First-principles data

| Compound | Symmetry | Theory | Result |
|---|---|---|---|
| LaMg9Ni3 | C2/m | r2SCAN meta-GGA | Drude plasma energy ħΩ_p 3.38 eV; root-mean-square Fermi velocity 4.10 ×10⁵ m/s; ρ0λ product 18.8 ×10⁻¹⁶ Ω m²; minimum unscreened plasma frequency 3.05 eV; maximum plasma energy ħω_p 3.89 eV; resistivity × MFP along the best axis 15.3 ×10⁻¹⁶ Ω m² |
| Hf2V3Ge4 | P21/c | r2SCAN meta-GGA | V/N 15.5 Å3/atom |